Ge(111), with one F on each top Ge atom, etch step (*Ge)3GeF + H2O(g) → (*Ge)2GeF(OH) + *GeH (H2O breaking the Ge-Ge back bond), 1.25 nm² cell | transition-state theory on ωB97M-V//r²SCAN+rVV10 (remark: r2SCAN+rVV10 missed its lab check on barriers) | log10 of the rate of crossing the barrier in s⁻¹ (from the gas at 1 Torr, per free site, 25 °C) -21.5 | log10 of the rate of crossing the barrier in s⁻¹ (from the gas at 1 Torr, per free site, 250 °C) -11.4 | log10 of the rate of crossing the barrier in s⁻¹ (from the gas at 1 Torr, per free site, 600 °C) -5.9 | log10 of the rate constant of crossing the barrier in s⁻¹ (from the adsorbed state, 25 °C) -20.1 | log10 of the rate constant of crossing the barrier in s⁻¹ (from the adsorbed state, 250 °C) -6.4 | log10 of the rate constant of crossing the barrier in s⁻¹ (from the adsorbed state, 600 °C) 1.0